Calculations on ordered In1.5Ga0.5BP3 (#156) with PET-OMat-S+D3(BJ) (machine-learned potential) yield a Voigt–Reuss–Hill shear modulus of 35.37 GPa, an aggregate Young's modulus Y (VRH) of 93.21 GPa, a single-crystal elastic constant C11 of 122.4 GPa, a single-crystal elastic constant C12 of 56.78 GPa, a single-crystal elastic constant C13 of 56.08 GPa and a single-crystal elastic constant C33 of 201.1 GPa.

With PET-MAD-S 1.6 (machine-learned potential), we obtain for Lu3C2 (P-3m1) a Voigt–Reuss–Hill shear modulus of 44.92 GPa, an aggregate Young's modulus Y (VRH) of 111.2 GPa, a single-crystal elastic constant C11 of 169.7 GPa, a single-crystal elastic constant C12 of 40.85 GPa, a single-crystal elastic constant C13 of 47.65 GPa and a single-crystal elastic constant C33 of 73.10 GPa.

Calculations on Cu2TlAlSe3S (#1) with SevenNet-l3i5 (machine-learned potential) yield a Voigt–Reuss–Hill shear modulus of 18.41 GPa, an aggregate Young's modulus Y (VRH) of 50.09 GPa, a highest Gamma-point phonon wavenumber of the calculated cell of 381.8 cm⁻¹, an energy of mixing ΔE_mix (reference states: Cu2TlAlSe4 and Cu2TlAlS4, both in space group I-4) of -0.308 meV per atom, a ν (Hill average) of 0.360 and an isotropic aggregate VP of 3.882 km s⁻¹.

Calculations on chalcopyrite CuGaSe2 (#122) (external pressure of 1 GPa) with PET-OMAD-S (machine-learned potential) yield a Voigt–Reuss–Hill shear modulus of 27.24 GPa, an aggregate Young's modulus Y (VRH) of 72.56 GPa, a single-crystal elastic constant C11 of 93.70 GPa, a single-crystal elastic constant C12 of 61.47 GPa, a single-crystal elastic constant C13 of 61.21 GPa and a single-crystal elastic constant C33 of 92.77 GPa.

With GFN1-xTB (tight binding), we obtain for BAl3P3As (#156) a Voigt–Reuss–Hill shear modulus of 35.32 GPa, an aggregate Young's modulus Y (VRH) of 93.00 GPa, a single-crystal elastic constant C11 of 130.0 GPa, a single-crystal elastic constant C12 of 68.29 GPa, a single-crystal elastic constant C13 of 45.69 GPa and a single-crystal elastic constant C33 of 182.8 GPa.

With MACE-MPA-0 (machine-learned potential), we obtain for YPdSi2 (#166) a Voigt–Reuss–Hill shear modulus of 53.52 GPa, an aggregate Young's modulus Y (VRH) of 140.2 GPa, a single-crystal elastic constant C11 of 222.6 GPa, a single-crystal elastic constant C12 of 114.3 GPa, a single-crystal elastic constant C13 of 62.19 GPa and a single-crystal elastic constant C33 of 198.4 GPa.

With PET-OMAD-S (machine-learned potential), we obtain for ordered Cd0.5Mg0.5S0.25Te0.75 (#25) a Voigt–Reuss–Hill shear modulus of 12.83 GPa, an aggregate Young's modulus Y (VRH) of 34.86 GPa, a ν (Hill average) of 0.359, an isotropic aggregate VP of 3.553 km s⁻¹, a vt (polycrystal) of 1.666 km s⁻¹ and an elastic Debye temperature θD of 177.9 K.

With PET-MAD-S 1.6 (machine-learned potential), we obtain for Na2Ba2BiSb (#115) a Voigt–Reuss–Hill shear modulus of 9.84 GPa, an aggregate Young's modulus Y (VRH) of 25.69 GPa, a single-crystal elastic constant C11 of 34.44 GPa, a single-crystal elastic constant C12 of 19.20 GPa, a single-crystal elastic constant C13 of 12.41 GPa and a single-crystal elastic constant C33 of 41.25 GPa.

With PET-OMAD-S (machine-learned potential), we obtain for VZr2CN2 (Imm2) a Voigt–Reuss–Hill shear modulus of 140.8 GPa, an aggregate Young's modulus Y (VRH) of 352.8 GPa, a ν (Hill average) of 0.253, an isotropic aggregate VP of 7.858 km s⁻¹, a vt (polycrystal) of 4.521 km s⁻¹ and an elastic Debye temperature θD of 672.5 K.

With DFT (PBEsol), we obtain for SnSi5 (#44) a Voigt–Reuss–Hill shear modulus of 51.92 GPa, an aggregate Young's modulus Y (VRH) of 128.5 GPa, a ν (Hill average) of 0.238, an empirically estimated Vickers hardness of 7.840 GPa and an isotropic aggregate VP of 6.813 km s⁻¹.

Calculations on ordered Hg0.5Zn0.5Se0.75Te0.25 (#115) with DFT (LDA) yield a Voigt–Reuss–Hill shear modulus of 18.02 GPa, an aggregate Young's modulus Y (VRH) of 49.16 GPa, a single-crystal elastic constant C11 of 90.13 GPa, a single-crystal elastic constant C12 of 38.02 GPa, a single-crystal elastic constant C13 of 52.45 GPa and a single-crystal elastic constant C33 of 77.23 GPa.

Calculations on RaBaSrSe3 (#12) with PET-MAD-S 1.6 (machine-learned potential) yield a Voigt–Reuss–Hill shear modulus of 23.49 GPa, an aggregate Young's modulus Y (VRH) of 58.37 GPa, a highest Gamma-point phonon wavenumber of the calculated cell of 173.0 cm⁻¹, an energy of mixing ΔE_mix (reference states: RaSr2Se3 and RaBa2Se3, both in space group P-3m1) of 9.725 meV per atom, a ν (Hill average) of 0.242 and an isotropic aggregate VP of 3.600 km s⁻¹.

Calculations on YSc3Hf4Ag4 (#8) with PET-MAD-S 1.6 (machine-learned potential) yield a Voigt–Reuss–Hill shear modulus of 29.64 GPa, an aggregate Young's modulus Y (VRH) of 79.01 GPa, a highest Gamma-point phonon wavenumber of the calculated cell of 218.8 cm⁻¹, an energy of mixing ΔE_mix (reference states: ScHfAg and YHfAg, both in space group Cmcm) of 8.015 meV per atom, a ν (Hill average) of 0.333 and an isotropic aggregate VP of 3.650 km s⁻¹.

Calculations on NaBaAs (#216) with DFT (PBEsol) yield a Voigt–Reuss–Hill shear modulus of 11.73 GPa, an aggregate Young's modulus Y (VRH) of 30.89 GPa, a single-crystal elastic constant C11 of 52.63 GPa, a single-crystal elastic constant C12 of 15.88 GPa and a single-crystal elastic constant C44 of 8.61 GPa.

Calculations on Mg4SnSb (#123) with MACE-MPA-0 (machine-learned potential) yield a Voigt–Reuss–Hill shear modulus of 10.92 GPa, an aggregate Young's modulus Y (VRH) of 30.04 GPa, a single-crystal elastic constant C11 of 57.07 GPa, a single-crystal elastic constant C12 of 32.18 GPa, a single-crystal elastic constant C13 of 32.97 GPa and a single-crystal elastic constant C33 of 52.54 GPa.

With PET-OMAD-S+D3(BJ) (machine-learned potential), we obtain for Ag2CdGeTe4 (#121) a Voigt–Reuss–Hill shear modulus of 15.27 GPa, an aggregate Young's modulus Y (VRH) of 41.58 GPa, a single-crystal elastic constant C11 of 62.12 GPa, a single-crystal elastic constant C12 of 44.10 GPa, a single-crystal elastic constant C13 of 43.83 GPa and a single-crystal elastic constant C33 of 62.97 GPa.

Calculations on SrScIr4 (#216) with PET-OMat-S (machine-learned potential) yield a Voigt–Reuss–Hill shear modulus of 46.48 GPa, an aggregate Young's modulus Y (VRH) of 128.1 GPa, a single-crystal elastic constant C11 of 217.9 GPa, a single-crystal elastic constant C12 of 154.4 GPa, a single-crystal elastic constant C44 of 60.03 GPa and a ν (Hill average) of 0.378.

Calculations on Li2BaTiO4 (#121) with SevenNet-l3i5 (machine-learned potential) yield a Voigt–Reuss–Hill shear modulus of 29.31 GPa, an aggregate Young's modulus Y (VRH) of 76.96 GPa, a single-crystal elastic constant C11 of 117.7 GPa, a single-crystal elastic constant C12 of 56.79 GPa, a single-crystal elastic constant C13 of 43.84 GPa and a single-crystal elastic constant C33 of 97.75 GPa.

With DFT (PBEsol), we obtain for Cs2OsO2F4 (#12) a Voigt–Reuss–Hill shear modulus of 10.27 GPa, an aggregate Young's modulus Y (VRH) of 26.67 GPa, a ν (Hill average) of 0.298, an isotropic aggregate VP of 2.526 km s⁻¹ and a vt (polycrystal) of 1.354 km s⁻¹.

With PET-OMat-S+D3(BJ) (machine-learned potential), we obtain for Bi3SbSe2Te4 (R3m) a Voigt–Reuss–Hill shear modulus of 17.90 GPa, an aggregate Young's modulus Y (VRH) of 46.13 GPa, a single-crystal elastic constant C11 of 63.25 GPa, a single-crystal elastic constant C12 of 20.09 GPa, a single-crystal elastic constant C13 of 27.53 GPa and a single-crystal elastic constant C33 of 50.36 GPa.

Calculations on Hf2ZrInC (P4/mmm) with PET-OMat-S (machine-learned potential) yield a Voigt–Reuss–Hill shear modulus of 67.92 GPa, an aggregate Young's modulus Y (VRH) of 174.8 GPa, a single-crystal elastic constant C11 of 256.9 GPa, a single-crystal elastic constant C12 of 84.58 GPa, a single-crystal elastic constant C13 of 80.24 GPa and a single-crystal elastic constant C33 of 227.7 GPa.

With MACE-MPA-0 (machine-learned potential), we obtain for Mg6HgSe3Te4 (R3m) a Voigt–Reuss–Hill shear modulus of 13.85 GPa, an aggregate Young's modulus Y (VRH) of 37.22 GPa, a single-crystal elastic constant C11 of 62.82 GPa, a single-crystal elastic constant C12 of 30.63 GPa, a single-crystal elastic constant C13 of 25.68 GPa and a single-crystal elastic constant C33 of 68.08 GPa.

Calculations on MgHgZn2Te4 (P3m1) with PET-OMat-S (machine-learned potential) yield a Voigt–Reuss–Hill shear modulus of 16.13 GPa, an aggregate Young's modulus Y (VRH) of 42.25 GPa, a single-crystal elastic constant C11 of 59.02 GPa, a single-crystal elastic constant C12 of 29.58 GPa, a single-crystal elastic constant C13 of 20.36 GPa and a single-crystal elastic constant C33 of 74.74 GPa.

Calculations on ordered InSe0.5S0.5 (#160) with DFT (r2SCAN) yield a Voigt–Reuss–Hill shear modulus of 21.72 GPa, an aggregate Young's modulus Y (VRH) of 56.40 GPa, a single-crystal elastic constant C11 of 80.04 GPa, a single-crystal elastic constant C12 of 36.55 GPa, a single-crystal elastic constant C13 of 29.00 GPa and a single-crystal elastic constant C33 of 71.67 GPa.

With SevenNet-l3i5 (machine-learned potential), we obtain for Ta2NbW5 (P-4m2) a Voigt–Reuss–Hill shear modulus of 60.17 GPa, an aggregate Young's modulus Y (VRH) of 168.4 GPa, a single-crystal elastic constant C11 of 364.4 GPa, a single-crystal elastic constant C12 of 234.8 GPa, a single-crystal elastic constant C13 of 243.4 GPa and a single-crystal elastic constant C33 of 348.8 GPa.

With PET-OMat-S (machine-learned potential), we obtain for HgSn3S2Te2 (#8) a Voigt–Reuss–Hill shear modulus of 7.98 GPa, an aggregate Young's modulus Y (VRH) of 21.89 GPa, a highest Gamma-point phonon wavenumber of the calculated cell of 225.0 cm⁻¹, a ν (Hill average) of 0.372, an isotropic aggregate VP of 2.635 km s⁻¹ and a vt (polycrystal) of 1.190 km s⁻¹.

Calculations on ordered CdSnSe0.5Te1.5 (#160) with MACE-MPA-0 (machine-learned potential) yield a Voigt–Reuss–Hill shear modulus of 13.27 GPa, an aggregate Young's modulus Y (VRH) of 35.70 GPa, a single-crystal elastic constant C11 of 59.11 GPa, a single-crystal elastic constant C12 of 31.43 GPa, a single-crystal elastic constant C13 of 27.82 GPa and a single-crystal elastic constant C33 of 54.61 GPa.

Calculations on Sr2RhZn (Amm2) with PET-MAD-S 1.6 (machine-learned potential) yield a Voigt–Reuss–Hill shear modulus of 18.57 GPa, an aggregate Young's modulus Y (VRH) of 46.84 GPa, a ν (Hill average) of 0.261, an isotropic aggregate VP of 3.355 km s⁻¹, a vt (polycrystal) of 1.907 km s⁻¹ and an elastic Debye temperature θD of 208.0 K.

Calculations on BaSrBeAs2 (#36) with DFT (PBEsol) yield a Voigt–Reuss–Hill shear modulus of 24.84 GPa, an aggregate Young's modulus Y (VRH) of 62.05 GPa, a ν (Hill average) of 0.249, an isotropic aggregate VP of 4.024 km s⁻¹, a vt (polycrystal) of 2.326 km s⁻¹ and an elastic Debye temperature θD of 253.9 K.

With MACE-MPA-0 (machine-learned potential), we obtain for SrInClBr2 (#11) a Voigt–Reuss–Hill shear modulus of 6.00 GPa, an aggregate Young's modulus Y (VRH) of 15.89 GPa, a ν (Hill average) of 0.324, an isotropic aggregate VP of 2.540 km s⁻¹, a vt (polycrystal) of 1.297 km s⁻¹ and an elastic Debye temperature θD of 129.8 K.

With PET-MAD-S 1.6 (machine-learned potential), we obtain for NaClF6 (#148) a Voigt–Reuss–Hill shear modulus of 5.41 GPa, an aggregate Young's modulus Y (VRH) of 15.05 GPa, a single-crystal elastic constant C11 of 23.08 GPa, a single-crystal elastic constant C12 of 17.60 GPa, a single-crystal elastic constant C13 of 20.89 GPa and a single-crystal elastic constant C33 of 61.92 GPa.

With PET-MAD-S 1.6 (machine-learned potential), we obtain for BaPdBi2 (#63) a Voigt–Reuss–Hill shear modulus of 16.97 GPa, an aggregate Young's modulus Y (VRH) of 45.88 GPa, a ν (Hill average) of 0.351, an isotropic aggregate VP of 2.897 km s⁻¹, a vt (polycrystal) of 1.387 km s⁻¹ and an elastic Debye temperature θD of 147.6 K.